* LuRhIn5 [P4/mmm]: MACE-MPA-0 (machine-learned potential) lowest optical phonon at the zone centre (negative if imaginary) 66.95 cm⁻¹
* SiZr3O8 [P-4m2]: GGA-PBEsol lowest optical phonon at the zone centre (negative if imaginary) -249.7 cm⁻¹, mean electronic relative permittivity 5.548, long-wavelength refractive index (mean over directions) 2.356
* MgLa2CoCd [P4/mmm]: MACE-MPA-0 (machine-learned potential) lowest optical phonon at the zone centre (negative if imaginary) 37.41 cm⁻¹
* C12H16Cl4N2O6Pt [P-1], at 2 GPa: rVV10 lowest optical phonon at the zone centre (negative if imaginary) 51.12 cm⁻¹
* CaHfPb2O6 [F-43m]: SevenNet-l3i5 (machine-learned potential) lowest optical phonon at the zone centre (negative if imaginary) -209.1 cm⁻¹
* Y3Tl [Pm-3m], biaxial ε∥ = -1.5%, (111) plane: r²SCAN lowest optical phonon at the zone centre (negative if imaginary) 80.62 cm⁻¹
* Fe3Pd [P2/m]: PET-OMat-S (machine-learned potential) lowest optical phonon at the zone centre (negative if imaginary) 95.80 cm⁻¹
* SrCaNI [R-3m]: PET-OMat-S (machine-learned potential) lowest optical phonon at the zone centre (negative if imaginary) 44.39 cm⁻¹
* FePt2Co [Pmmm]: GGA-PBEsol lowest optical phonon at the zone centre (negative if imaginary) 85.57 cm⁻¹
* GaSnBi [I4mm]: GGA-PBEsol lowest optical phonon at the zone centre (negative if imaginary) 37.25 cm⁻¹
* ZnPb4Te2Se3 [Cm]: PET-OMat-S (machine-learned potential) lowest optical phonon at the zone centre (negative if imaginary) -84.96 cm⁻¹
* Fe7Pt2Ni5 [P4/mmm]: PET-OMat-S (machine-learned potential) lowest optical phonon at the zone centre (negative if imaginary) 38.45 cm⁻¹
* C12H4I4O2S4 [P-1], at 4.5 GPa: r2SCAN+D3(BJ) lowest optical phonon at the zone centre (negative if imaginary) 52.05 cm⁻¹
* Rb2TlPO4 [Imm2]: MACE-MPA-0 (machine-learned potential) lowest optical phonon at the zone centre (negative if imaginary) 18.15 cm⁻¹
* ScPt5Sb [P4/mmm]: HISS lowest optical phonon at the zone centre (negative if imaginary) 87.78 cm⁻¹
* Fe2CdSi [P4/mmm]: MACE-MPA-0 (machine-learned potential) lowest optical phonon at the zone centre (negative if imaginary) 98.23 cm⁻¹
* TiAu5As [P4/mmm]: PET-OMat-S (machine-learned potential) lowest optical phonon at the zone centre (negative if imaginary) 46.25 cm⁻¹
* ScZr4TiPb4 [P4/m]: PET-OMat-S (machine-learned potential) lowest optical phonon at the zone centre (negative if imaginary) 68.49 cm⁻¹
* CaAuF5 [P-1]: PBE0+SOC lowest optical phonon at the zone centre (negative if imaginary) 55.91 cm⁻¹
* 2H-GeC: GGA-PBEsol lowest optical phonon at the zone centre (negative if imaginary) 149.3 cm⁻¹, mean electronic relative permittivity 7.955, long-wavelength refractive index (mean over directions) 2.821, birefringence (extraordinary less ordinary index) 0.060
* MgHg2Zn2Te5 [Imm2]: SevenNet-0+D3(BJ) (machine-learned potential) lowest optical phonon at the zone centre (negative if imaginary) 11.30 cm⁻¹
* V6WPd [I4/mmm]: SevenNet-0 (machine-learned potential) lowest optical phonon at the zone centre (negative if imaginary) 38.32 cm⁻¹
* Zn2InSb2 [P-3m1]: GGA-PBEsol lowest optical phonon at the zone centre (negative if imaginary) 38.41 cm⁻¹
* MgPbSeTe [Pmm2]: PET-MAD-S 1.6 (machine-learned potential) lowest optical phonon at the zone centre (negative if imaginary) 52.76 cm⁻¹